Simulation summary

Q: What does DFT-r2SCAN give for MgPt$_5$As [P4/mmm, no. 123]?
A: The density of states at the Fermi level is 0.39 per eV per atom.

Task: estimate the DFT-r2SCAN result for HfTaRu$_2$ [P4/mmm, no. 123].
Answer: density of states at the Fermi level 0.67 per eV per atom

Q: What does DFT-r2SCAN give for CaPd2Si2 [P4/nmm]?
A: The density of states at the Fermi level is 0.42 per eV per atom.

Q: What does DFT-r2SCAN give for Pt$_4$Ge$_2$Bi$_3$ [C2/m, no. 12]?
A: The density of states at the Fermi level is 0.34 per eV per atom.

Task: estimate the DFT-r2SCAN result for Mo$_2$CuGa$_5$ [P-4m2, no. 115].
Answer: density of states at the Fermi level 0.12 per eV per atom

Task: estimate the DFT-r2SCAN result for Zr$_6$Ru$_5$Pt [Immm, no. 71].
Answer: density of states at the Fermi level 0.61 per eV per atom

Q: What does DFT-r2SCAN give for LaPt$_3$Al$_5$ [Pnma, no. 62]?
A: The density of states at the Fermi level is 0.36 per eV per atom.

Task: estimate the DFT-r2SCAN result for Mg$_3$Cu$_2$Al$_7$ [R-3m, no. 166].
Answer: density of states at the Fermi level 0.28 per eV per atom

Task: estimate the DFT-r2SCAN result for CaYIr$_6$B$_4$ [Pmmm, no. 47].
Answer: density of states at the Fermi level 0.24 per eV per atom

Task: estimate the DFT-r2SCAN result for Sr$_3$Au$_2$Al$_7$ [R-3m, no. 166].
Answer: density of states at the Fermi level 0.42 per eV per atom

Q: What does DFT-r2SCAN give for La4Co3Ni [Pmm2]?
A: The density of states at the Fermi level is 0.67 per eV per atom.

Task: estimate the DFT-r2SCAN result for orthorhombic aluminum magnesium boride.
Answer: density of states at the Fermi level 0.073 per eV per atom

Q: What does DFT-r2SCAN give for Ca$_2$AuSn [Fm-3m, no. 225]?
A: The density of states at the Fermi level is 0.47 per eV per atom.

Task: estimate the DFT-r2SCAN result for Nb$_3$V$_2$Mo [Cmmm, no. 65].
Answer: density of states at the Fermi level 0.88 per eV per atom

Q: What does DFT-r2SCAN give for PtAg [Pmmn, no. 59]?
A: The density of states at the Fermi level is 0.38 per eV per atom.

Q: What does DFT-r2SCAN give for Ca$_5$Sn$_3$F [I4/mcm, no. 140]?
A: The density of states at the Fermi level is 0.58 per eV per atom.